Calculated properties

Compound; Case; Functional; Remark; log₁₀ of the second-order rate constant (cm³ molecule⁻¹ s⁻¹) in the infinite-pressure limit at 100 °C; log₁₀ of the second-order rate constant (cm³ molecule⁻¹ s⁻¹) in the infinite-pressure limit at 200 °C; log₁₀ of the second-order rate constant (cm³ molecule⁻¹ s⁻¹) in the infinite-pressure limit at 300 °C; log₁₀ of the second-order rate constant (cm³ molecule⁻¹ s⁻¹) in the infinite-pressure limit at 400 °C
gas-phase reaction Si(CH3)2(N(CH3)2)2 + Si(OCH3)(OSiH3)3 → Si(CH3)2(N(CH3)2)(OSi(OSiH3)3) + N(CH3)3; "second reactant: a molecular model of a methoxy group; surface modeled: silica"; transition-state theory with Eckart tunneling on ωB97M-V//ωB97X-D3(BJ); not checked against measurements; -55.3; -47.4; -42.3; -38.6
gas-phase silylation Ru(Me-amd)2(CO)2 + SiH4 → Ru(Me-amd)(SiH3)(CO)2 + HMe-amd; HMe-amd: N,N'-dimethylacetamidine, Me-amd: N,N'-dimethylacetamidinate; transition-state theory with Eckart tunneling on PBE0-D3(BJ)//ωB97X-D3(BJ); not checked against measurements; -21.9; -20.3; -19.2; -18.4
ligand-exchange channel leading from Si(CH3)3(N(CH3)2) + AlCl3 to SiCl(CH3)2(N(CH3)2) + Al(CH3)Cl2 in the gas phase; -; transition-state theory with Eckart tunneling on PW6B95-D3(BJ)//ωB97X-D3(BJ); "not checked against measurements; the pair may be trapped as a complex"; -22.2; -20.8; -19.8; -19.1
gas-phase reaction Hf(CH3O)(MeCp)2(CH3) + Si(NH2)4 → Hf(NHSi(NH2)3)(CH3O)(MeCp)(CH3) + MeCpH; "second reactant: a molecular model of an amino group; surface modeled: silicon nitride; MeCpH: 1-methylcyclopentadiene"; transition-state theory with Eckart tunneling on PBE0-D3(BJ)//ωB97X-D3(BJ); "not checked against measurements; another of the model's groups binds in the highest saddle, which may lie too low"; -26.2; -24.3; -23.0; -22.0